Formula, System, Functional, Transition-state energy relative to the adsorbed reactant [eV], "TS energy shift, covered minus clean surface, gas-referenced [eV]"
reaction IrCl(CO)₃* → IrCl(CO)₂* + CO* on Al/Ir-terminated IrAl(110) precovered with 3.9 C₂H₅ per nm², lateral cell area: 1.02 nm², RPBE//rev-vdW-DF2, 0.36, 1.55